First-principles data

r2SCAN run on CaMgF4 in P4/mmm, Ag substituting for Ca, 1 in 4 finished: net magnetic moment of the simulation cell (spin only) = 0.999 μ_B, largest single-site spin moment (m_max) = 0.596 μ_B
r2SCAN run on Cs2Mn3S4 in No. 72, iron dopant on a manganese site (FeMn) (site 1 of 2), doped with 16.7% iron (remark: not the ground state) finished: net magnetic moment of the simulation cell (spin only) = 29 μ_B, largest single-site spin moment (m_max) = 4.379 μ_B
PBE run on SnS2 in No. 141, phosphorus dopant on a sulfur site (PS), on 1 of 16 sublattice sites finished: net magnetic moment of the simulation cell (spin only) = 1 μ_B, largest single-site spin moment (m_max) = 0.217 μ_B
PBE run on NaLiNb2O6 in No. 146, neutral niobium on the lithium site (NbLi), calculated in a cell of 40 atoms finished: net magnetic moment of the simulation cell (spin only) = 0.008 μ_B, largest single-site spin moment (m_max) = 0.001 μ_B
PBEsol run on ScBiO3 in No. 161, tin dopant on a scandium site (SnSc), on 1 of 6 sublattice sites finished: net magnetic moment of the simulation cell (spin only) = 0.999 μ_B, largest single-site spin moment (m_max) = 0.489 μ_B
PBEsol run on L12-ordered NiPt3, neutral oxygen interstitial (O_i), calculated in a cell of 32 atoms (remark: doubtful) finished: net magnetic moment of the simulation cell (spin only) = 8.339 μ_B
WC run on benitoite-type BaTiSi3O9, neutral lithium interstitial (Li_i), calculated in a cell of 28 atoms finished: net magnetic moment of the simulation cell (spin only) = 1 μ_B, largest single-site spin moment (m_max) = 0.658 μ_B
r2SCAN run on SnSi3 in No. 156, neutral silicon vacancy (VSi) (next to 4 Si), calculated in a cell of 36 atoms (remark: doubtful) finished: net magnetic moment of the simulation cell (spin only) = 0.479 μ_B, largest single-site spin moment (m_max) = 0.098 μ_B
LDA run on CaMg14Mn in No. 38, neutral carbon interstitial (C_i), calculated in a cell of 32 atoms (remark: doubtful) finished: net magnetic moment of the simulation cell (spin only) = 6.487 μ_B
PBEsol run on CoNiTi2O6 in No. 146, neutral cobalt on the titanium site (CoTi) (site 1 of 2), calculated in a cell of 40 atoms (remark: not the ground state) finished: net magnetic moment of the simulation cell (spin only) = 21 μ_B, largest single-site spin moment (m_max) = 2.491 μ_B
PBEsol run on matlockite-type BaFCl in No. 129, neutral barium vacancy (VBa), calculated in a cell of 24 atoms finished: net magnetic moment of the simulation cell (spin only) = 2 μ_B, largest single-site spin moment (m_max) = 0.140 μ_B
PW91 run on gaspéite (NiCO3), nitrogen dopant on an oxygen site (NO), doped with 16.7% nitrogen (remark: not the ground state) finished: net magnetic moment of the simulation cell (spin only) = 3 μ_B, largest single-site spin moment (m_max) = 1.315 μ_B
r2SCAN run on KCrP2S7 in No. 5, arsenic dopant on a sulfur site (AsS) (site 4 of 4), doped with 4.76% arsenic finished: net magnetic moment of the simulation cell (spin only) = 8 μ_B, largest single-site spin moment (m_max) = 2.723 μ_B
LDA run on Al5PAs4 in No. 8, neutral arsenic vacancy (VAs) (site 3 of 4), calculated in a cell of 30 atoms (remark: doubtful: the moment doesn't fit the electron count, so bands are partly filled on this k-mesh) finished: net magnetic moment of the simulation cell (spin only) = 0.628 μ_B, largest single-site spin moment (m_max) = 0.121 μ_B
r2SCAN run on Sc3AlInN5 in No. 8, neutral scandium vacancy (VSc) (site 3 of 3), calculated in a cell of 30 atoms (remark: doubtful: the moment doesn't fit the electron count, so bands are partly filled on this k-mesh) finished: net magnetic moment of the simulation cell (spin only) = 2.25 μ_B, largest single-site spin moment (m_max) = 0.316 μ_B
PBEsol+D3 run on Al2AsSb in R3m, Sn substituting for Al (next to 3 As and 1 Sb), 1 in 14 (remark: doubtful) finished: net magnetic moment of the simulation cell (spin only) = 0.228 μ_B, largest single-site spin moment (m_max) = 0.020 μ_B
PBE run on rocksalt MgO, nitrogen dopant on an oxygen site (NO), on 1 of 27 sublattice sites finished: net magnetic moment of the simulation cell (spin only) = 1 μ_B, largest single-site spin moment (m_max) = 0.443 μ_B
PBE run on Sn5Si7 in No. 156, neutral silicon vacancy (VSi) (site 2 of 7), calculated in a cell of 36 atoms (remark: doubtful) finished: net magnetic moment of the simulation cell (spin only) = 0.216 μ_B, largest single-site spin moment (m_max) = 0.012 μ_B
r2SCAN+D3(BJ) run on Al3PAs2 in No. 156, neutral lithium interstitial (Li_i), calculated in a cell of 24 atoms (remark: doubtful) finished: net magnetic moment of the simulation cell (spin only) = 0.308 μ_B, largest single-site spin moment (m_max) = 0.006 μ_B
r2SCAN+rVV10 run on half-Heusler TiCoSb, neutral fluorine interstitial (F_i), calculated in a cell of 24 atoms finished: net magnetic moment of the simulation cell (spin only) = 1 μ_B, largest single-site spin moment (m_max) = 0.847 μ_B
PBEsol run on ScInAl2O6 in No. 146, zinc dopant on an aluminum site (ZnAl) (site 2 of 2), on 1 of 8 sublattice sites finished: net magnetic moment of the simulation cell (spin only) = 0.999 μ_B, largest single-site spin moment (m_max) = 0.103 μ_B
r2SCAN run on B-type Sc2O3 in C2/m, neutral Sc vacancy (site 1 of 3), 30-atom cell finished: net magnetic moment of the simulation cell (spin only) = 3 μ_B, largest single-site spin moment (m_max) = 0.727 μ_B
r2SCAN run on InGaAl2P4 in No. 111, lead dopant on an indium site (PbIn), on 1 of 4 sublattice sites finished: net magnetic moment of the simulation cell (spin only) = 0.926 μ_B, largest single-site spin moment (m_max) = 0.091 μ_B
HSE03 run on 4H-ZnS, arsenic dopant on a sulfur site (AsS) (site 1 of 2), on 1 of 16 sublattice sites (remark: doubtful) finished: net magnetic moment of the simulation cell (spin only) = 0.000 μ_B, largest single-site spin moment (m_max) = 0.000 μ_B